Simulation summary

We ran HSE06 on r2SCAN geometries on a Ga atom (bonded to 4 O at 1.80 to 1.91 Å) in amorphous ternary oxide containing gallium and zinc in a mole ratio of 1 to 1 (defect-free, melt-quenched sample 3) (remark: such values missed their lab check; a learned potential made the glass; the sign means little, as η is near 1) and found that its quadrupole coupling C_Q of ⁷¹Ga is 15.4 MHz.
When a silicon–vacancy defect pair (SiHf–VO) in ferroelectric orthorhombic HfO2 (charge +1, spin 1/2, on the O site with 4 Hf at a mean 2.18 Å, about C1 symmetry, nucleus: Hf with 6 O at 2.05 to 2.24 Å, 3.37 Å from the atom with the most spin) is calculated with DD-PBE0 on HSE06 geometries (remark: the electron may be partly the host's own), the net spin on the atom (in its Voronoi cell) is 0.150 electrons.
When gaseous CoCp(C4H6) (name: (butadiene)(cyclopentadienyl)cobalt) is calculated with B2GP-PLYP-D3(BJ)//ωB97X-D3(BJ) (remark: not checked against measurements; the double hybrid and the other functionals disagree; a ground state's spin is unsure; spin-contaminated), the adiabatic electron affinity (the anion is rearranged) is -0.78 eV.
When Be on Ga's site next to Mg on Ga's site in wurtzite GaN (space group P63mc) (net spin 1 μB at charge -1 and 0 μB at charge -2) is calculated with HSE06 (remark: the pair isn't bound at some charges), the mass-weighted displacement ΔQ between the charge states (-1/-2) is 1.43 amu^½ Å and the largest displacement of an atom between the charge states (-1/-2) is 0.12 Å.
When the recoil ejection of H from the surface of rearranged form of amorphous SiO2 with OH, then modified (added HCl: 0.7 per nm²) (kick along the outward normal to the H atom and not to its ligands, which has 1 H-Cl bond to the surface or its ligands and lies 0.71 Å below the highest atom, 1.45 nm² cell at 0 K) is calculated with r2SCAN+rVV10 on r2SCAN geometries (remark: not checked against measurements; a learned potential made the glass), the frozen-atom removal energy (to take neutral H far away with every atom frozen) is 4.74 eV.
We ran ωB97M-V/C-PCM//B3LYP-D4 on acidic hydrolysis of Si(C2H5)(CH3)2-OSiH3 at the Si-O bond by H3O⁺ in water (cluster model of a silylated oxide or low-k film) (adduct-free direct pathway, 1 M etchant, 3 added explicit waters) (remark: this method missed its lab check; probably too high, as the hydronium must stay beside the bond) and found that its Gibbs energy of the reactant complex relative to the separated reactants (25 °C) is 39.3 kJ/mol, its Gibbs energy of the transition state relative to the separated reactants (Si-O forms, Si-O breaks and 2 H transfers, 25 °C) is 103.7 kJ/mol and its Gibbs energy of the product complex relative to the separated reactants (25 °C) is 53.9 kJ/mol.
We ran PBEsol on HSE06 geometries on a gallium–oxygen defect pair (GaAl–ON) in wurtzite AlN (charge 0, spin 1/2, about Cs symmetry, nucleus: Al with 4 N at 1.87 to 1.90 Å, 6.27 Å from the atom with the most spin, mean of 2 alike) (remark: this charge is never the stable one) and found that its quadrupole coupling eQVzz/h of ²⁷Al is 2.14 MHz and its net spin on the atom (in its Voronoi cell) is 0.003 electrons.
We ran r2SCAN+rVV10 on a surface O atom (bonded to 3 W, and to Hf of the adsorbate; 0.1 Å above the adsorbate-free surface's top heavy atom; one of 2 alike) beside reacted HfCl4 (split into Cl3Hf (on O and W) and Cl (on W)) on W(110) with half a monolayer of O adsorbed at three-fold hollows in a (2×1) pattern (adsorbed at a surface density of 0.88 × 10¹⁴ per cm²) (remark: other products may be lower) and found that its shortest bond length O-W is 2.03 Å, its longest bond length O-W is 2.29 Å and its bond length O-Hf (to the adsorbate) is 2.12 Å.
When an O atom (bonded to 1 In and 2 Zn; 3.25 Å from the defect) at an O vacancy (charge +2; the missing O was bonded to 3 In and 1 Zn; nearest metals In at 2.3 Å, In at 2.4 Å, In at 2.7 Å, Zn at 2.8 Å and Zn at 3.2 Å) in amorphous ternary oxide containing indium and zinc in a mole ratio of 1 to 5 is calculated with HSE06 on r2SCAN geometries (remark: such values missed their lab check; a learned potential made the glass), the quadrupole coupling C_Q of ¹⁷O is 4.90 MHz.
We ran r2SCAN on a nickel atom occupying a silicon lattice site (NiSi) in hafnon (HfSiO4) and found that its Bader charge of the Ni atom (defect charge -1) is 1.52 e, its Bader charge of the Ni atom (defect charge -2) is 1.26 e, its Bader charge of the Ni atom (defect charge -3) is 0.85 e and its Bader charge of the Ni atom (defect charge -4) is 0.35 e.
We ran r2SCAN on r2SCAN+rVV10 geometries on a C atom (in C2H3O2; bonded to 3 H and C) of reacted acetic acid (split into C2H3O2 (on La) and H (on O)) on hydroxylated h-La2O3(0001) with 10.0 OH nm⁻² (adsorbed at a surface density of 0.83 × 10¹⁴ per cm²) (remark: one of several forms of this termination; the surface is metastable, as it has a lower form; other products may be lower) and found that its Bader charge of C (ground state) is -0.08 e.
When the H-transfer step from adsorbed H2O to the Rh(100) surface, H2O* → OH* + H* is calculated with optB88-vdW//rev-vdW-DF2 (remark: not checked against measurements), the reaction energy (each species adsorbed separately) is -0.31 eV.
We ran rev-vdW-DF2 on the reaction CH3NH* → CH3N* + H* on Mo/Si-terminated tetragonal MoSi2(110) and found that its N-H distance in the transition state (breaking bond) is 1.32 Å, its magnitude of the transition state's imaginary frequency (rigid slab) is 970 cm-1, its net Bader charge on the adsorbate in the transition state is -1.10 e and its zero-point correction to the forward barrier is -0.19 eV.
When a lithium atom occupying a carbon lattice site (LiC) in Si2CN4 (space group Aea2, #41) is calculated with DD-RSH-CAM (remark: this charge state isn't settled), the distance from the Li atom to its nearest neighbour, N (charge +3) is 2.06 Å, the displacement of the Li atom from the lattice site (charge +3) is 3.23 Å, the distance from the Li atom to its nearest neighbour, N (charge +2) is 2.09 Å, the displacement of the Li atom from the lattice site (charge +2) is 2.82 Å, the distance from the Li atom to its nearest neighbour, N (charge +1) is 2.06 Å and the displacement of the Li atom from the lattice site (charge +1) is 2.86 Å.
We ran rev-vdW-DF2 on CO2(ads) → CO(ads) + O(ads) on Si-terminated Mo3Si(110) at an O precoverage of 17.0 nm⁻² (1.35 nm² surface supercell) (remark: this method missed its lab check on clean surfaces' barriers; the surface itself rearranges; the layer rearranges into a lower form than its reference; an adsorbed state may be short-lived; the layer has a lower arrangement that the search missed; counts from the reactant's rearranged layer; the top may be too high, as its layer is in a higher form than the reactant's; the search may have missed a lower arrangement of the layer; may include a further rebuilding of the surface) and found that its activation barrier from the adsorbed reactant is 1.77 eV.
We ran r2SCAN on an In atom (bonded to 5 O; 3.96 Å from the defect) at an O vacancy with one H 3.7 Å away (charge -1; as H on metal; the missing O was bonded to 1 In and 2 Ga; the metals nearest to the vacant site are In at 1.5 Å, In at 2.0 Å, In at 2.4 Å, In at 3.3 Å and Ga at 3.3 Å) in amorphous In-Ga oxide (In:Ga = 1:1) (remark: not checked against measurements; a learned potential made the glass; it may ionize in a larger cell; metals trap two of the electrons, and in HSE06 such forms are almost never as stable as charge +1; without the cell's charged background, about 0.2 eV higher per unit of positive charge; with the core hole its sign may differ) and found that its initial-state In 1s binding-energy shift (relative to its element's mean in the defect-free film) is -0.08 eV and its initial-state In 1s binding-energy shift (relative to the same atom without the defect) is 0.01 eV.
When the step HCOOH* → CHOH* + O* on DMPD-precovered Ru(0001) (1.3 DMPD/nm²) (1.59 nm² cell, dmpd: 2,4-dimethylpentadienyl) is calculated with optB88-vdW//rev-vdW-DF2 (remark: the same calculation in rev-vdW-DF2 missed its lab check on clean surfaces' barriers; the clean surface's cell may differ in width), the energy of the transition state less that on the clean surface, both relative to the gas is 0.01 eV.
We ran HSE06//r2SCAN+rVV10 on an isolated Na adatom on single-layer WS2 (remark: the same calculation in r2SCAN+rVV10 missed its lab check on barriers) and found that its hopping diffusion barrier in the easiest direction is 0.073 eV.
We ran PW6B95-D3(BJ)//ωB97X-D3(BJ) on gaseous Mo(SiH3)CpCl2 (remark: the singlet is spin-contaminated, so the true gap may be twice this) and found that its energy of the singlet relative to the triplet is 5.3 kJ/mol.
We ran r2SCAN ΔSCF on a hafnium–fluorine defect pair (Hf(Zr)–F(i)) in monoclinic ZrO2 (charge -1, atom: O with 2 Zr at 2.07 Å, 1 Hf at 2.13 Å and 1 F at 2.45 Å, 2.1 Å from the defect) (remark: such values missed their lab check) and found that its core-level O 1s binding-energy shift (relative to the same site in the perfect crystal) is -0.27 eV, its core-level O 1s binding-energy shift (relative to the mean over O's sites in the perfect crystal) is -0.49 eV, its initial-state part of the O 1s shift (relative to the same site in the perfect crystal) is -0.31 eV and its final-state (screening) part of the O 1s shift (relative to the same site in the perfect crystal) is 0.04 eV.
When one impact of a neutral 25 eV Ar atom on Si(100)-(2×1), with one H on each dimer atom, after 6.8 exchanges per nm² of H for F (incident along the normal, aimed at a point 0.1 Å from the highest Si atom, on a line that passes 0.59 Å from F 1.5 Å above the top and 0.10 Å from Si at the top, slab at 0 K) is calculated with r2SCAN (remark: not checked against measurements; one trajectory, not a mean), the lasting energy change (of the relaxed slab and whatever left it, at rest, over the untouched slab and the free projectile) is 3.26 eV.
When the reaction Si3H8* → SiH3SiH2* + SiH3* on Si-terminated TaSi2(10-12) precovered with 7.9 CH3O per nm² (1.53 nm² cell) is calculated with rev-vdW-DF2 (remark: this method missed its lab check on clean surfaces' barriers; the layer has a lower arrangement that the search missed; the surface itself rearranges; counts from the reactant's rearranged layer; the top may be too high, as its layer is in a higher form than the reactant's; the search may have missed a lower arrangement of the layer; may include a further rebuilding of the surface; getting through the layer probably has a higher barrier; only an estimate, as no saddle converged), the energy of the transition state relative to the gas-phase reactant is 1.13 eV.
When Ar trapped at a vacancy of Ti in TiAl3 (space group I4/mmm) is calculated with r2SCAN (remark: not checked against measurements; the lowest interstitial has a host atom off its site, which may take a high barrier to reach; in the undisturbed crystal it would dissolve less, bind to vacancies much more strongly and perhaps move faster), the log10 of the vacancies per host atom needed to trap half of the Ar (100 °C) is -45.7, the log10 of the vacancies per host atom needed to trap half of the Ar (400 °C) is -25.4 and the log10 of the vacancies per host atom needed to trap half of the Ar (800 °C) is -16.0.
We ran r2SCAN + Landauer transport on Ru_Si substitutional defect at the Σ9 (221)/[1-10] symmetric tilt GB in fluorite CoSi2 (solute coverage 2.36 atoms/nm²) (remark: this method missed its lab check on pure metals' clean boundaries; may not be converged) and found that its specific resistance added to the clean boundary's is 0.82 fΩ m², its specific resistance is 2.80 fΩ m², its mean electron reflection probability is 69.5 % and its Landauer conductance per area is 0.2478 ×10¹⁵ S/m².
When an S atom (bonded to C) of gaseous carbonyl sulfide (COS) (isolated molecule) is calculated with CCSD(T) with a fixed core hole on r2SCAN+rVV10 geometries, the core-level S 2p3/2 binding-energy shift (relative to S bonded to 2 H in gaseous H2S) is 0.35 eV.
We ran RPBE//r2SCAN+rVV10 on the reaction O-H* + (O)2SiH2* → (O)3SiH* + H2 (later ligand exchange; following O-H* + SiH2Cl2 → O-SiH2Cl* + HCl and then O-H* + O-SiH2Cl* → (O)2SiH2* + HCl; the grafted Si is bonded to two O of the surface) on hydroxylated α-Al2O3(0001) surface with 15.3 nm⁻² of bridging OH (1.37 nm² surface cell) (remark: not checked against measurements) and found that its reaction energy (to the separated products) is -0.41 eV, its reaction energy (to the adsorbed products, before desorption) is -0.38 eV and its desorption energy of the gaseous product is -0.02 eV.
We ran harmonic transition-state theory on r2SCAN+rVV10//rev-vdW-DF2 on the reaction SiH2I2* → SiH2I* + I* on Ru/Si-terminated CsCl-type RuSi(110) precovered with 14.4 Si per nm² (0.97 nm² cell) (remark: the same calculation in rev-vdW-DF2 missed its lab check on clean surfaces' barriers) and found that its log10 of the forward rate constant in s⁻¹ (200 °C) is 4.8, its log10 of the forward rate constant in s⁻¹ (300 °C) is 6.1, its log10 of the forward rate constant in s⁻¹ (400 °C) is 7.1 and its log10 of the reaction probability per collision from the gas (300 °C) is -6.3.
We ran r2SCAN on an O atom (bonded to 1 In, 2 Ga and 1 Zn; 2.39 Å from the defect) at an O vacancy holding one H (charge +1; as H on metal; the missing O was bonded to 1 In and 2 Ga; nearest metals Ga at 1.8 Å, In at 2.2 Å, Ga at 2.5 Å, Ga at 3.4 Å and Ga at 3.8 Å) in amorphous 2:3:1 indium-gallium-zinc oxide (remark: not checked against measurements; a learned potential made the glass; without the cell's charged background, about 0.2 eV higher per unit of positive charge; with the core hole its sign may differ) and found that its initial-state O 1s binding-energy shift (relative to its element's mean in the defect-free film) is 1.30 eV and its initial-state O 1s binding-energy shift (relative to the same atom without the defect) is 0.21 eV.
When platinum hopping between interstitial positions in rock-salt MgO (path: the lowest for long-range travel, charge +2) is calculated with r2SCAN (remark: not checked against measurements), the lowest principal value of the saddle's elastic dipole less the ground state's orientation average (positive if it expands the crystal) is -10.1 eV, the middle principal value of the saddle's elastic dipole less the ground state's orientation average (positive if it expands the crystal) is 2.5 eV and the highest principal value of the saddle's elastic dipole less the ground state's orientation average (positive if it expands the crystal) is 4.8 eV.
When Ga on Si's site next to interstitial F in 4H-SiC (space group P63mc) (4H polytype, charge 0, on the Si site with 4 C at 1.89 to 1.90 Å) is calculated with r2SCAN, the Bader charge of Si (mean over 2 atoms 3.3 Å from the defect's centre) is 2.79 e, the Bader charge of C (mean over 2 atoms 3.3 Å from the defect's centre) is -2.74 e, the Bader charge of Si (one atom 3.5 Å from the defect's centre) is 2.77 e and the Bader charge of C (mean over 2 atoms 3.5 Å from the defect's centre) is -2.75 e.
We ran PBEsol on HSE06 geometries on a chromium atom occupying a gallium lattice site (CrGa) in 3C-GaP (charge -2, spin 5/2, about Td symmetry, nucleus: Cr with 4 P at 2.40 Å, part of the defect and with the most spin) (remark: transition-metal guests' couplings missed their lab check; the orbital term is left out, and may be large) and found that its isotropic ⁵³Cr hyperfine coupling a is 11.4 MHz and its axial ⁵³Cr hyperfine coupling b (A∥ = a + 2b) is 0.00 MHz.
We ran r2SCAN+rVV10 on a shorted capacitor of polar (Pca21) Hf0.5Zr0.5O2 (001) on Ti-ended TiN(111) and under Al(111) (8 cation planes thick, ordered alloy, rock-salt TiN and fcc Al strained to fit the film, abrupt single-domain model, polarization counted from cubic fluorite, polarized toward the top interface, at the interface that the polarization points toward) (remark: not checked against measurements; the top electrode is strained by up to 6.9%; an electrode reconstructed) and found that its areal density of contacts from the film's O to the electrode's Al is 7.6 per nm², its shortest length of contacts from the film's O to the electrode's Al is 1.88 Å, its mean length of contacts from the film's O to the electrode's Al is 1.89 Å, its areal density of contacts from the film's Hf to the electrode's Al is 15.1 per nm², its shortest length of contacts from the film's Hf to the electrode's Al is 2.91 Å and its mean length of contacts from the film's Hf to the electrode's Al is 3.07 Å.